formula, system, method, remark, "Rh 3d5/2 binding energy (referenced to the Fermi level, calibrated to one measured line) [eV]", ΔEB(Rh 3d5/2) relative to the substrate line [eV]
bare Rh(111) slab, "surface Rh atom (bonded to 9 Rh, and to C of the adsorbate; 0.1 Å above the adsorbate-free surface's top heavy atom) beside reacted RuCp2 (split into C5H5Ru (on Rh) and C5H5 (on Rh)), coverage = 1.01/nm2", RPBE ΔSCF on r2SCAN+rVV10 geometries, "its lab check passed, but had no case like this; other products may be lower", 307.04, -0.18